Sc4C3 in I-43d, cubic by Meep, on r²SCAN with the gap of HSE06 -> WGP ER (λ = 193 nm) 28.2 dB, TM transmittance of the wire-grid polarizer at 193 nm 27 %
Bi6ZrO12 in R-3 by DFT-HSE06 -> magnetization M 0.1 μB/atom
orthorhombic zinc germanium nitride by DFT-r2SCAN -> theoretical direct band gap 2.30 eV; vs measured: band gap 3.3 eV (orthorhombic, direct)
Sr4GeN4 (011) in C2/c, monoclinic by DFT-r2SCAN (remark: perhaps lowered by a distortion) -> surface formation energy 0.7 J m-2
ordered ZnTe0.5S0.5 (010) in Cm, monoclinic by r²SCAN+rVV10 -> surface formation energy 0.5 J m-2
AgZnGaPo3 (51-2) in Cm, monoclinic by r²SCAN+rVV10 -> surface formation energy 0.3 J m-2
SrNi4Sn2 in I4/mcm, tetragonal by r²SCAN+rVV10 -> ρ_calc 7.94 g/cm^3, E_hull (compound itself excluded from the hull) 18 meV/atom, E_coh 4.38 eV atom⁻¹, N(EF) 0.65 per eV per atom
Mg2GeO4 in Fd-3m by an optimally tuned hybrid with spin-orbit coupling -> theoretical bandgap energy 6.6 eV; vs measured: Mg2GeO4 (spinel, Fd-3m): optical gap 5.1 eV (film, spectroscopic ellipsometry)
Ti3Al2 in I4/mmm by DFT-r2SCAN -> atomic volume 16 Å^3/atom
Be5Te3Se2 in I-4m2, (116) surface by r²SCAN+rVV10 -> surface formation energy 0.7 J m-2
TiSeBr in P21/m, monoclinic by r²SCAN+D4 -> formation energy -1.4 eV atom⁻¹
YFe8Al4 in I4/mmm by DFT-r2SCAN -> formation energy -0.2 eV atom⁻¹